Calculated properties

[GGA-PBEsol] a-SiO₂ with 4.1 surface OH sites per nm², band of the C-C stretch of CH3 bonded to C (mixed with the N-C stretch of CH3 bonded to N; the higher in wavenumber of 2 such; 2 modes per cell) at the reacting site before the step O-H* + (O)2Hf(NEtMe)2* → (O)3Hf(NEtMe)* + HNEtMe (earlier: Hf(NEtMe)4 binds at O-H and loses NEtMe as HNEtMe, then the grafted group loses NEtMe as HNEtMe to another O-H), 1.5 nm² surface cell (remark: such values missed their lab check in r2SCAN+rVV10; one small patch, and a learned potential made the glass): harmonic vibrational frequency (intensity-weighted average) = 1048 cm⁻¹
[rev-vdW-DF2] clean β-Si₃N₄(0001) surface, band of the rock of CH3 bonded to N (the 2nd highest in wavenumber of 3 such; 2 modes per cell) at the reacting site after the step SiMe3(NMe2) → SiMe3* + NMe2*, 1.5 nm² surface cell (remark: such values missed their lab check in r2SCAN+rVV10; the product may have lower forms): harmonic vibrational frequency (intensity-weighted average) = 1106 cm⁻¹
[GGA-PBEsol] Si(100)-(2×1) with the dangling bond of each dimer atom saturated by H, band of the skeletal bend at C bonded to two C and Si (mixed with the skeletal bend at CH bonded to two C; one mode per cell) at the reacting site after the step Si-H* + SiPh(OMe)3 → Si-SiPh(OMe)2* + MeOH, 1.2 nm² surface cell (remark: the product may have lower forms): harmonic wavenumber = 444 cm⁻¹
[GGA-PBEsol] bare Ru(0001) surface, band of the antisymmetric deformation of CH3 bonded to Si (mixed with the antisymmetric deformation of CH3 bonded to Ru and Si; 2 modes per cell) at the reacting site before the step SiMe3* → SiMe2* + Me* (earlier: SiMe3(NMe2) dissociates at its bond to NMe2), 1.0 nm² surface cell (remark: such values missed their lab check in r2SCAN+rVV10): harmonic vibrational frequency (intensity-weighted average) = 1376 cm⁻¹
[r2SCAN meta-GGA] zinc-blende indium(III) phosphide (space group #216), O–vacancy defect pair (O_P–Vac_In), charge -2, C3v symmetry, local vibrational mode: the 2nd highest of 2, in a phonon gap (remark: its lab check passed, but had no case like this; the cell may be too small): harmonic wavenumber = 226 cm⁻¹, ω_harm (64-site cell, 1 k-point) = 237 cm⁻¹, harmonic vibrational frequency with ¹⁸O substituted for ¹⁶O at the defect O atom = 216 cm⁻¹
[GGA-PBEsol] hydroxylated (001) surface of monoclinic HfO₂ with 7.6 bridging OH groups per nm², band of the Hf-O stretch of OH bonded to two Hf (mixed with the antisymmetric Hf-O stretch of O bonded to three Hf; bend of OH bonded to two Hf; one mode per cell) at the reacting site before the step O-H* + (O)2HfCl2* → (O)3HfCl* + HCl (earlier: HfCl4 binds at O-H and loses Cl as HCl, then the grafted group loses Cl as HCl to another O-H; one surface proton had also moved), 1.1 nm² surface cell (remark: such values missed their lab check in r2SCAN+rVV10; less sure, as it couples to atoms that were held): harmonic wavenumber = 413 cm⁻¹
[r2SCAN+rVV10] amorphous InGaZnO4 with 6.9 OH per nm², band of the symmetric C-H stretch of CH3 bonded to N (2 modes per cell) at the reacting site before the step O-H* + O-SiMe2(NMe2)* → (O)2SiMe2* + HNMe2 (earlier: SiMe2(NMe2)2 binds at O-H and loses NMe2 as HNMe2), 1.2 nm² cell (remark: such values missed their lab check in r2SCAN+rVV10; one small patch, and a learned potential made the glass): harmonic vibrational frequency (intensity-weighted average) = 2967 cm⁻¹, 0→1 transition wavenumber (Morse oscillator estimate) = 2833 cm⁻¹, harmonic wavenumber after deuteration (H → D) = 2131 cm⁻¹
[HSE06 at r2SCAN's lattice] bixbyite indium sesquioxide, F–Si defect pair (F_O–Si_In), charge +2, C1 symmetry, local vibrational mode: the 3rd highest of 5 (remark: its lab check passed, but had no case like this): harmonic wavenumber = 754 cm⁻¹